Calculated properties

According to HSE06-D3//r2SCAN+rVV10, 2-butyne adsorbed on α-cristobalite SiO2(101) with 4.9 single silanols per nm² (adsorbed as the whole molecule, 0.61 per square nanometre) (remark: the same calculation in r2SCAN+rVV10 missed its lab check) has an adsorption energy (negative if bound) of -0.63 eV.
According to ωB97M-V//r2SCAN+rVV10, the reaction SiCl4(g) + H* → SiCl3* + HCl(g) (exchange with a surface group; the two bonds swap partners) at a surface Si atom at a step's edge on H-covered Si(001)-2×1 with unrebonded SB steps (4.73 nm² cell) (remark: not checked against measurements) has a reactant adsorption energy (negative if bound) of -0.38 eV, a reaction energy ΔE, separated reactants → separated products of 0.79 eV, a reaction energy ΔE, separated reactants → adsorbed products (before desorption) of 0.58 eV and a desorption energy of the gaseous product of 0.21 eV.
At the HSE06-D3//r2SCAN+rVV10 level, atomic O adsorbed on fluorinated α-Al2O3(1-102), with 8.2 terminal F and 8.2 bridging F per nm² (coverage 0.82 per nm²) (remark: not checked against measurements; the gap nearly closes, so it's sensitive to the cell and method; the surface is metastable, as it has a lower form; a bond of the surface opens) shows an adsorption energy (negative if bound) of 0.01 eV and an E_ad referenced to 0.5 O2 of 2.72 eV.
According to B2GP-PLYP-D3(BJ)//ωB97X-D3(BJ), the gas-phase dissociative ionization e⁻ + MoCl5(SMe2) → MoCl4(SMe2) + Cl⁺ + 2 e⁻ (remark: not checked against measurements) has a 0 K thermochemical limit for the reaction of 14.80 eV.
According to r2SCAN+rVV10, one H2 molecule in amorphous SiC:H with a hydrogen content of 42 at.% (simulation cell Si40C44H60) (single-cell bottleneck, ring: 11 Si + 11 C, centre to nearest atom of unperturbed glass: 1.59 Å, shortest contact: H–H 1.66 Å) (remark: the glass is a bond-switching model) has a hop distance over the barrier of 3.0 Å, a largest shift in position of a glass atom from before to after the hop of 0.4 Å, an energy barrier for that single jump from its higher-energy side at coarser settings of 0.09 eV and a single-hop migration barrier from the deeper site (coarser settings) of 0.59 eV.
At the ωB97M(2)//PBE0-D3(BJ) level, the gas-phase reaction P(OEt)3 → PH(OEt)2 + MeCHO (remark: not checked against measurements) shows a heat of reaction at 298 K (ΔH, negative if exothermic) of 135.2 kJ/mol.
According to ωB97M-V//r2SCAN+rVV10, SiMe3(NMe2) adsorbed on β-Si3N4(0001) with 6.0 NH2 and 6.0 NH per nm² (adsorbed as the whole molecule, 0.67 per square nanometre) (remark: not checked against measurements) has an adsorption energy (negative if bound) of -0.57 eV.
At the harmonic transition-state theory on r2SCAN+rVV10//rev-vdW-DF2 level, Si2H6(ad) → 2 SiH3(ad) on Mo(110) (N(CH3)2 precoverage: 2.7 nm⁻²) (surface cell area 1.12 nm²) (remark: the same calculation in rev-vdW-DF2 missed its lab check on clean surfaces' barriers; only an estimate, as no saddle converged; may be too fast, as any rise to the separated fragments isn't counted; a reactant or product has no intact minimum) shows a log10 of the reverse reaction rate per site in s⁻¹ at unit coverages and 300 °C of -29.7.